formula & space group & theory & clean-limit London penetration depth [nm] & clean-limit coherence length (r2SCAN, with any SOC correction) [nm] & product λ⟨ω²⟩ of EPC constant and mean square phonon frequency in r2SCAN, with any SOC correction [meV²] & Allen-Dynes logarithmic average frequency ω$_{ln}$ (r2SCAN, any SOC correction included) [meV] \\
\hline
V3TcB4 & Pmm2 & DFT (r2SCAN) & 52 & 667 & 849 & 37.7 \\